| Compound | Case | Theory | Remark | Result |
|---|---|---|---|---|
| gaseous HfBr2 | name: hafnium dibromide | ωB97M-V//ωB97X-D3(BJ) | spin-contaminated | hafnium 6s content of the orbital vacated by vertical electron removal 54 %; hafnium 5d content of the orbital vacated by vertical electron removal 42 %; fraction of the orbital vacated by vertical ionization not spanned by the occupied free-atom shells 5 %; root-mean-square (RMS) radius of the orbital from which the electron is removed in vertical ionization 1.7 Å |
| gaseous Hf(OiPr)2 | name: diisopropoxohafnium | ωB97M-V//ωB97X-D3(BJ) | - | hafnium 6s content of the orbital vacated by vertical electron removal 68 %; hafnium 5d content of the orbital vacated by vertical electron removal 25 %; root-mean-square (RMS) radius of the orbital from which the electron is removed in vertical ionization 1.9 Å |